DFT results

amorphous In-Ga-Zn oxide (In:Ga:Zn = 2:3:1), Ga atom (bonded to 4 O; 3.39 Å from the defect) at interstitial H (charge -1; as a hydroxyl; nearest metals Ga at 2.6 Å, Ga at 2.6 Å, Ga at 2.8 Å, Ga at 3.4 Å and Zn at 3.4 Å) by HSE06 on r2SCAN geometries (remark: such values missed their lab check; a learned potential made the glass; it may ionize in a larger cell; metals trap two of the electrons, and in HSE06 such forms are almost never as stable as charge +1) -> quadrupole coupling C_Q of ⁷¹Ga 26.7 MHz
clean Rh(111), band of the Rh-O stretch of O bonded to C and Rh (one mode per cell) at the reacting site after the step CoCp(CO)2 → Co(C5H5)(CO)* + CO*, lateral cell size 1.0 nm² by PBEsol (remark: not checked against measurements; the product may have lower forms) -> infrared intensity (per cell, field normal to the surface) 0.2 km/mol